PBEsol predicts that an isolated Sn adatom at the A step of stepped Ru(0001) (square microfacet) has a step-foot site energy referenced to the terrace of -1.091 eV.
r²SCAN+rVV10 predicts that a single Mg adatom at a B step (with a triangular microfacet) of Al(111) has a step-foot site energy referenced to the terrace of -0.671 eV.
RPBE gives a single Zr atom adsorbed at a close-packed step of Ag(100) (remark: the adatom is metastable, as it's lower once it enters or rearranges the surface; functionals disagree on its spin) a step-foot site energy referenced to the terrace of -0.536 eV.
PBEsol gives an isolated Al adatom at the B-type step (triangular microfacet) on Os(0001) a step-foot site energy referenced to the terrace of -0.799 eV.